Computed values

[r2SCAN meta-GGA] WSeS, two-dimensional crystal (remark: doubtful: the cell and its end members may not have kept one structure): mixing energy relative to isostructural WSe2 and WS2 sheets = -1.05 meV/atom